Simulation summary

At the rev-vdW-DF2 level, cyclo-CH(O)CH2CHCHCHCHCH2CH adsorbed on Cu(111) shows a shortest O-Cu distance (adsorbate O, surface Cu) of 2.00 Å, a shortest C-Cu distance (adsorbate C, surface Cu) of 2.03 Å, an adsorbate O–C bond length of 1.42 Å and a longest carbon-carbon bond length in the adsorbate of 1.53 Å.